{"formula": "e⁻ + Ni(OH)(hexafluoroacetylacetonate) → Ni(OH) + rearranged hexafluoroacetylacetonate⁺ + 2 e⁻ in the gas phase", "case": "hfac: hexafluoroacetylacetonato", "xc": "r2SCAN-D4//ωB97X-D3(BJ)", "remark": "not checked against measurements", "reaction threshold energy from thermochemistry at 0 K [eV]": 14.68}
{"formula": "the gas-phase ion-pair formation e⁻ + PH2(NiPr2) → PH2⁻ + NiPr2⁺ (rearranged) + e⁻", "xc": "ωB97M-V//ωB97X-D3(BJ)", "remark": "not checked against measurements", "reaction threshold energy from thermochemistry at 0 K [eV]": 6.13}
{"formula": "gas-phase dissociative ionization e⁻ + SbCl3(NMe3) → SbCl2(NMe3)⁺ + Cl + 2 e⁻", "xc": "B2GP-PLYP-D3(BJ)//ωB97X-D3(BJ)", "remark": "not checked against measurements", "reaction threshold energy from thermochemistry at 0 K [eV]": 9.40}
{"formula": "reaction BCl2(NC4H8)(g) + e⁻ → BCl(NC4H8)⁺(g) + Cl⁻(g) + e⁻", "case": "ligand: pyrrolidino", "xc": "B2GP-PLYP-D3(BJ)//ωB97X-D3(BJ)", "remark": "not checked against measurements", "reaction threshold energy from thermochemistry at 0 K [eV]": 7.78}
{"formula": "the gas-phase ion-pair formation e⁻ + Ta(NEt)F3 → Ta(NEt)F2⁺ + F⁻ + e⁻", "xc": "CCSD(T)//ωB97X-D3(BJ)", "remark": "not checked against measurements", "reaction threshold energy from thermochemistry at 0 K [eV]": 11.07}
{"formula": "gas-phase dissociative ionization e⁻ + Hf(allyl)(NMe2)3 → Hf(allyl)(NMe2)2⁺ + NMe2 + 2 e⁻", "xc": "ωB97M-V//ωB97X-D3(BJ)", "remark": "not checked against measurements", "reaction threshold energy from thermochemistry at 0 K [eV]": 8.94}
{"formula": "the gas-phase dissociative ionization e⁻ + YCl2(NiPr2) → YCl(NiPr2) + Cl⁺ + 2 e⁻", "xc": "B2GP-PLYP-D3(BJ)//ωB97X-D3(BJ)", "remark": "not checked against measurements", "reaction threshold energy from thermochemistry at 0 K [eV]": 18.38}
{"formula": "the gas-phase ion-pair formation e⁻ + ZnCl(NMe2) → ZnCl⁻ + NMe2⁺ (rearranged) + e⁻", "xc": "r2SCAN-D4//ωB97X-D3(BJ)", "remark": "not checked against measurements", "reaction threshold energy from thermochemistry at 0 K [eV]": 6.56}